10H-zinc monosulfide in P6_3mc by PBEsol → lattice constant a 3.786 Å, lattice constant c 30.93 Å, density 4.214 g/cm³, mean distance to the nearest neighbour 2.318 Å, shortest distance from S to its first shell of neighbours 2.318 Å, longest distance from S to its first shell of neighbours 2.323 Å; vs expt.: a = 3.824, c = 31.2 Å (wurtzite 10H); ZnS (phase not stated): density 4.08 g/cm³ (CVD material)
strontium iron vanadium oxide Sr2FeVO6 in P4/mmm, P = 4 GPa by PBEsol → lattice constant a 3.787 Å, lattice constant c 7.533 Å, density 5.810 g/cm³, mean distance to the nearest neighbour 2.024 Å
ordered In0.25Al0.75As in R3m, (0001) biaxial strain, ε = -1.6% by PBE → lattice constant a 4.064 Å, lattice constant c 40.88 Å, density 4.221 g/cm³, mean distance to the nearest neighbour 2.491 Å, shortest distance from In to its first shell of neighbours 2.582 Å, longest distance from In to its first shell of neighbours 2.662 Å
ordered PdTe0.5Se1.5 in Pc by rev-vdW-DF2 → lattice constant a 6.375 Å, lattice constant b 6.313 Å, lattice constant c 6.376 Å, density 7.473 g/cm³, mean distance to the nearest neighbour 2.561 Å, β of the conventional cell 90.54 °
GeSi5C6 in P3m1, (0001) biaxial strain, ε = -4.5% by PBE → lattice constant a 2.981 Å, lattice constant c 15.48 Å, density 3.974 g/cm³, mean distance to the nearest neighbour 1.849 Å, shortest distance from C to its first shell of neighbours 1.842 Å, longest distance from C to its first shell of neighbours 1.985 Å
Ta2O5 in Cmmm, +1.5% uniaxial strain along [100] by PBEsol → lattice constant a 3.903 Å, lattice constant b 12.92 Å, lattice constant c 3.863 Å, density 7.536 g/cm³, mean distance to the nearest neighbour 1.941 Å, shortest distance from O to its first shell of neighbours 1.904 Å; vs expt.: unstrained Ta2O5 (α, tetragonal): density 8.37 g/cm³
molybdenum tungsten oxide MoW2O9 in Cmmm, +1.5% uniaxial deformation along [001] by r2SCAN → lattice constant a 7.375 Å, lattice constant b 12.76 Å, lattice constant c 3.852 Å, density 5.567 g/cm³, mean distance to the nearest neighbour 1.904 Å, shortest distance from Mo to its first shell of neighbours 1.896 Å
TaWS4, sheet, +0.75% uniaxial strain in its plane, at right angles to a shortest lattice vector by PBEsol → lattice constant a 3.225 Å, lattice constant b 5.655 Å, mean distance to the nearest neighbour 2.416 Å, height between the outermost atoms 3.115 Å, shortest distance from Ta to its first shell of neighbours 2.435 Å, longest distance from Ta to its first shell of neighbours 2.462 Å
cadmium tin oxide CdSn3O4 in P4mm by rev-vdW-DF2 → lattice constant a 5.439 Å, lattice constant c 4.660 Å, density 6.415 g/cm³, mean distance to the nearest neighbour 2.215 Å
zirconium tungsten molybdenum nitride ZrWMo2N4 in P-3m1, (0001) biaxial strain, ε = -2.4% by PBE → lattice constant a 2.836 Å, lattice constant c 11.75 Å, density 10.61 g/cm³, mean distance to the nearest neighbour 2.167 Å, shortest distance from Mo to its first shell of neighbours 2.135 Å, longest distance from Mo to its first shell of neighbours 2.206 Å
dimanganese phosphide (Mn2P) in P-62m, treated as non-magnetic by PBEsol → lattice constant a 5.597 Å, lattice constant c 3.531 Å, density 7.324 g/cm³, mean distance to the nearest neighbour 2.205 Å; vs expt.: Mn2P (Fe2P type, P-62m): a = 6.08, c = 3.45 Å; Mn2P (P-62m): density 6.33 g/cm³
WSSe, isolated sheet by LDA → lattice constant a 3.191 Å, mean distance to the nearest neighbour 2.433 Å, height between the outermost atoms 3.235 Å
iron(III) oxychloride (FeOCl) in P2/c, -0.5% uniaxial deformation along [100] by rev-vdW-DF2 → lattice constant a 3.334 Å, lattice constant b 7.812 Å, lattice constant c 4.906 Å, density 3.736 g/cm³, mean distance to the nearest neighbour 2.055 Å, shortest distance from Cl to its first shell of neighbours 2.345 Å; vs expt.: unstrained FeOCl (Pmmn): density 3.606 g/cm³ (single crystal, X-ray density)
zirconium tin oxide Zr3SnO8 in R-3 by PBEsol → lattice constant a 7.241 Å, lattice constant c 9.109 Å, density 6.268 g/cm³, mean distance to the nearest neighbour 2.084 Å
WC-type tungsten mononitride by PBE → lattice constant a 2.867 Å, lattice constant c 2.914 Å, density 15.83 g/cm³, mean distance to the nearest neighbour 2.205 Å, shortest distance from W to its first shell of neighbours 2.205 Å, longest distance from W to its first shell of neighbours 2.205 Å; vs expt.: a = 2.893, c = 2.826 Å (hexagonal, WC type (Bh), possibly oxygen-containing), density 15940 kg/m³, or 15.94 g/cm³ (hexagonal)
tungsten triselenide (WSe3) in P4/ncc by PBE+D3(BJ) → lattice constant a 6.202 Å, lattice constant c 11.61 Å, density 6.257 g/cm³, mean distance to the nearest neighbour 2.355 Å, shortest distance from W to its first shell of neighbours 2.251 Å, longest distance from W to its first shell of neighbours 2.459 Å
ordered CdSe0.5Te0.5 in P-4m2 by PBEsol → lattice constant a 4.456 Å, lattice constant c 6.273 Å, density 5.750 g/cm³, mean distance to the nearest neighbour 2.695 Å, shortest distance from Cd to another atom 2.664 Å
GeBi4Te7 in P-3m1, (0001) biaxial strain, ε = +2% by rev-vdW-DF2 → lattice constant a 4.477 Å, lattice constant c 23.46 Å, density 7.346 g/cm³, mean distance to the nearest neighbour 3.103 Å, shortest distance from Bi to its first shell of neighbours 3.100 Å, longest distance from Bi to its first shell of neighbours 3.292 Å; vs expt.: unstrained GeBi4Te7 (GeSb4Te7 type, trigonal, P-3m1): a = 4.36 Å; unstrained GeBi4Te7 (hexagonal, P-3m1): density 7.61 g/cm³
Si2CSn in Pmm2, P = 6 GPa by PBE → lattice constant a 3.181 Å, lattice constant b 3.901 Å, lattice constant c 5.403 Å, density 4.628 g/cm³, mean distance to the nearest neighbour 2.079 Å, shortest distance from C to its first shell of neighbours 1.888 Å
Zr2MoN3 in P-3m1, -0.8% uniaxial strain along [0001] by PBEsol → lattice constant a 3.190 Å, lattice constant c 7.510 Å, density 8.041 g/cm³, mean distance to the nearest neighbour 2.213 Å, shortest distance from Zr to its first shell of neighbours 2.223 Å, longest distance from Zr to its first shell of neighbours 2.271 Å
ordered LuSb0.75P0.25 in Pm-3m by PBEsol → lattice constant a 5.873 Å, density 8.985 g/cm³, mean distance to the nearest neighbour 2.937 Å
platinum indium phosphide Pt2InP in Pmn2_1 by PBEsol → lattice constant a 3.491 Å, lattice constant b 6.462 Å, lattice constant c 5.963 Å, density 13.23 g/cm³, mean distance to the nearest neighbour 2.460 Å, shortest distance from P to its first shell of neighbours 2.368 Å
InB2P3 in R3 by PBE → lattice constant a 6.108 Å, lattice constant c 18.04 Å, density 3.921 g/cm³, mean distance to the nearest neighbour 2.080 Å, shortest distance from P to its first shell of neighbours 1.924 Å, longest distance from P to its first shell of neighbours 2.441 Å
lanthanum lutetium oxide (LaLuO3) in R-3c, P = 4 GPa by PBEsol → lattice constant a 5.904 Å, lattice constant c 14.05 Å, density 8.503 g/cm³, mean distance to the nearest neighbour 2.194 Å, shortest distance from Lu to another atom 2.169 Å